{"compound": "Fe-Co-Ga compound FeCo5Ga2", "space_group": "I4/mmm", "method": "DFT-r2SCAN", "ρ [g/cm3]": 8.78, "energy above the convex hull of competing phases [meV per atom]": 42, "cohesive energy (E_coh) [eV atom⁻¹]": 4.38, "density of states at the Fermi level [per eV per atom]": 0.37}
{"compound": "yttrium zirconium nitride Y2Zr2N3", "space_group": "R-3m", "method": "DFT-r2SCAN", "ρ [g/cm3]": 6.22, "energy above the convex hull of competing phases [meV per atom]": 52, "cohesive energy (E_coh) [eV atom⁻¹]": 6.52, "density of states at the Fermi level [per eV per atom]": 0.44}
{"compound": "zirconium thallium carbide Zr5Tl2C3", "space_group": "R-3m", "method": "DFT-r2SCAN", "ρ [g/cm3]": 8.57, "energy above the convex hull of competing phases [meV per atom]": 0, "cohesive energy (E_coh) [eV atom⁻¹]": 6.37, "density of states at the Fermi level [per eV per atom]": 0.27}
{"compound": "pseudocubic Si3P4", "space_group": "P-43m", "method": "r2SCAN+rVV10", "ρ [g/cm3]": 2.66, "energy above the convex hull of competing phases [meV per atom]": 24, "cohesive energy (E_coh) [eV atom⁻¹]": 4.24}
{"compound": "CdGaON", "space_group": "Pca2_1", "method": "r2SCAN+rVV10", "ρ [g/cm3]": 6.60, "energy above the convex hull of competing phases [meV per atom]": 50, "cohesive energy (E_coh) [eV atom⁻¹]": 3.95}
{"compound": "lead zinc zirconium oxide Pb7ZnZr8O24", "space_group": "P1", "method": "DFT-PBEsol", "ρ [g/cm3]": 7.61, "energy above the convex hull of competing phases [meV per atom]": 62}
{"compound": "Ta-W-Os compound Ta3W2Os", "space_group": "Cmmm", "method": "DFT-r2SCAN", "ρ [g/cm3]": 18.46, "energy above the convex hull of competing phases [meV per atom]": 6, "cohesive energy (E_coh) [eV atom⁻¹]": 8.27, "density of states at the Fermi level [per eV per atom]": 0.44}
{"compound": "Ba16Co15GaO48", "space_group": "P-1", "method": "r2SCAN+U", "ρ [g/cm3]": 6.07, "energy above the convex hull of competing phases [meV per atom]": 13}
{"compound": "magnesium cadmium sulfide Mg2CdS3", "space_group": "Cmc2_1", "method": "DFT-r2SCAN", "ρ [g/cm3]": 3.04, "energy above the convex hull of competing phases [meV per atom]": 13, "cohesive energy (E_coh) [eV atom⁻¹]": 3.59}
{"compound": "yttrium scandium niobium oxide Y7ScNb8O32", "space_group": "C2", "method": "r2SCANh", "ρ [g/cm3]": 5.52, "energy above the convex hull of competing phases [meV per atom]": 9}
{"compound": "Sb10Se3", "space_group": "R-3m", "method": "r2SCAN+rVV10", "ρ [g/cm3]": 6.31, "energy above the convex hull of competing phases [meV per atom]": 18, "cohesive energy (E_coh) [eV atom⁻¹]": 2.87, "density of states at the Fermi level [per eV per atom]": 0.08}
{"compound": "lithium protactinium oxide LiPa3O8", "space_group": "Pm-3m", "method": "DFT-r2SCAN", "ρ [g/cm3]": 9.13, "energy above the convex hull of competing phases [meV per atom]": -30, "cohesive energy (E_coh) [eV atom⁻¹]": 7.32}
{"compound": "Mg-Ta-Pt compound Mg3TaPt12", "space_group": "P4/mmm", "method": "DFT-r2SCAN", "ρ [g/cm3]": 17.68, "energy above the convex hull of competing phases [meV per atom]": 4, "cohesive energy (E_coh) [eV atom⁻¹]": 5.75, "density of states at the Fermi level [per eV per atom]": 0.71}
{"compound": "Cu2CdSnTe2Se2", "space_group": "Fmm2", "method": "DFT-r2SCAN", "ρ [g/cm3]": 5.86, "energy above the convex hull of competing phases [meV per atom]": 30, "cohesive energy (E_coh) [eV atom⁻¹]": 3.06}
{"compound": "gadolinium bismuth vanadium oxide GdBiV2O8", "space_group": "I-4m2", "method": "r2SCAN+U", "ρ [g/cm3]": 5.87, "energy above the convex hull of competing phases [meV per atom]": 3}
{"compound": "calcium scandium titanium selenide Ca7Sc16TiSe32", "space_group": "C2/m", "method": "HSEsol", "ρ [g/cm3]": 4.35, "energy above the convex hull of competing phases [meV per atom]": 18}
{"compound": "NiAs-type AlP", "space_group": "P6_3/mmc", "method": "DFT-r2SCAN", "ρ [g/cm3]": 3.01, "energy above the convex hull of competing phases [meV per atom]": 309, "cohesive energy (E_coh) [eV atom⁻¹]": 3.92, "density of states at the Fermi level [per eV per atom]": 0.10, "observed": "AlP (cubic, F-43m): density 2.4 g/cm³ (300 K); AlP (zincblende, F-43m): cohesive energy 4.2 eV per atom"}
{"compound": "nickel silicide Ni7Si3", "space_group": "C2/m", "method": "revTPSS", "ρ [g/cm3]": 7.86, "density of states at the Fermi level [per eV per atom]": 0.47}
{"compound": "Pb3GeO5", "space_group": "P2_1", "method": "DFT-r2SCAN", "ρ [g/cm3]": 8.28, "cohesive energy (E_coh) [eV atom⁻¹]": 4.42}
{"compound": "LiBaSb", "space_group": "Pnma", "method": "DFT-r2SCAN", "ρ [g/cm3]": 4.74, "energy above the convex hull of competing phases [meV per atom]": 10, "cohesive energy (E_coh) [eV atom⁻¹]": 3.19}
{"compound": "SrZrSi2O7", "space_group": "P2_1/c", "method": "r2SCAN+rVV10", "ρ [g/cm3]": 3.95, "energy above the convex hull of competing phases [meV per atom]": 16, "cohesive energy (E_coh) [eV atom⁻¹]": 6.80}
{"compound": "TaMo4Si3", "space_group": "I4/mcm", "method": "DFT-r2SCAN", "ρ [g/cm3]": 9.26, "energy above the convex hull of competing phases [meV per atom]": 56, "cohesive energy (E_coh) [eV atom⁻¹]": 5.95, "density of states at the Fermi level [per eV per atom]": 0.59}
{"compound": "palladium boride Pd13B2", "space_group": "P-1", "method": "DFT-r2SCAN", "ρ [g/cm3]": 11.06, "energy above the convex hull of competing phases [meV per atom]": 1, "cohesive energy (E_coh) [eV atom⁻¹]": 4.56, "density of states at the Fermi level [per eV per atom]": 0.73}
{"compound": "lutetium rhodium carbide LuRh3C", "space_group": "Pm-3m", "method": "DFT-r2SCAN", "ρ [g/cm3]": 11.78, "energy above the convex hull of competing phases [meV per atom]": 27, "cohesive energy (E_coh) [eV atom⁻¹]": 6.24, "density of states at the Fermi level [per eV per atom]": 0.08}
{"compound": "zirconium aluminum carbide Zr4AlC2", "space_group": "Cmcm", "method": "DFT-r2SCAN", "ρ [g/cm3]": 5.89, "energy above the convex hull of competing phases [meV per atom]": 62, "cohesive energy (E_coh) [eV atom⁻¹]": 6.67, "density of states at the Fermi level [per eV per atom]": 0.45}
{"compound": "magnesium tin fluoride MgSnF4", "space_group": "C2", "method": "r2SCAN+rVV10", "ρ [g/cm3]": 4.42, "energy above the convex hull of competing phases [meV per atom]": 45, "cohesive energy (E_coh) [eV atom⁻¹]": 4.59}
{"compound": "mcbirneyite (Cu3V2O8)", "method": "r2SCAN+U+rVV10", "ρ [g/cm3]": 4.61, "energy above the convex hull of competing phases [meV per atom]": 11, "observed": "density 4.5 g/cm³ (mcbirneyite, calculated from X-ray cell)"}
{"compound": "tantalum vanadium silicide Ta4VSi3", "space_group": "I4/mcm", "method": "DFT-r2SCAN", "ρ [g/cm3]": 11.78, "energy above the convex hull of competing phases [meV per atom]": 43, "cohesive energy (E_coh) [eV atom⁻¹]": 6.96, "density of states at the Fermi level [per eV per atom]": 0.42}
{"compound": "Sr2CuInO3S", "space_group": "P4/nmm", "method": "DFT-PBEsol", "ρ [g/cm3]": 5.66, "energy above the convex hull of competing phases [meV per atom]": 66}
{"compound": "hafnium zirconium carbide HfZr2C2", "space_group": "C2/c", "method": "DFT-r2SCAN", "ρ [g/cm3]": 8.26, "energy above the convex hull of competing phases [meV per atom]": 54, "cohesive energy (E_coh) [eV atom⁻¹]": 7.45, "density of states at the Fermi level [per eV per atom]": 0.45}
{"compound": "CdZn3S4", "space_group": "P-43m", "method": "r2SCAN+rVV10", "ρ [g/cm3]": 4.39, "energy above the convex hull of competing phases [meV per atom]": 17, "cohesive energy (E_coh) [eV atom⁻¹]": 3.24}
{"compound": "niobium palladium germanide NbPdGe", "space_group": "Pnma", "method": "DFT-r2SCAN", "ρ [g/cm3]": 9.49, "energy above the convex hull of competing phases [meV per atom]": 12, "cohesive energy (E_coh) [eV atom⁻¹]": 5.31, "density of states at the Fermi level [per eV per atom]": 0.56}